Ru(10-11) with adsorbed C2H4 | detailed balance with unit sticking on r²SCAN+rVV10//rev-vdW-DF2 (remark: the same calculation in rev-vdW-DF2 missed its lab check on binding energies) | log10 k_des(200 °C) in s⁻¹: -3.4 | log10 k_des(300 °C) in s⁻¹: 0.1 | log10 k_des(400 °C) in s⁻¹: 2.6
MoCl3 adsorbed on tetragonal MoSi2(110) with mixed Mo/Si termination | detailed balance with unit sticking on r²SCAN+rVV10//rev-vdW-DF2 (remark: the same calculation in rev-vdW-DF2 missed its lab check on binding energies) | log10 k_des(200 °C) in s⁻¹: -32.2 | log10 k_des(300 °C) in s⁻¹: -23.5 | log10 k_des(400 °C) in s⁻¹: -17.4